At the r2SCAN+rVV10 shifted to the HSE06 gap level, C10H10N2O6 (space group P21/c) shows a refractive index extrapolated to infinite wavelength of 1.82, a high-frequency dielectric constant of 3.31, a refractive index at 589 nm of 1.91, a long-wavelength birefringence of 0.589, an optical anisotropy Δn (589 nm) of 0.729 and an absorption threshold for vertical transitions at α = 1 μm⁻¹ of 2.75 eV.
According to r2SCAN+rVV10 shifted to the HSE06 gap, monoclinic Sb2Se3 (antimony selenide) (space group C2/m) has a refractive index extrapolated to infinite wavelength of 4.26, a high-frequency dielectric constant of 18.1, a refractive index at 589 nm of 5.17, a long-wavelength birefringence of 0.385, an optical anisotropy Δn (589 nm) of 1.695 and an absorption threshold for vertical transitions at α = 1 μm⁻¹ of 1.03 eV. In experiments on Sb2Se3 (Sb2S3 type, Pnma), the electronic permittivity is 13.7 (single crystal, in the basal plane, 300 K, infrared reflectivity). In experiments on Sb2Se3 (amorphous), the refractive index is 3.285 (at 1550 nm, ellipsometry).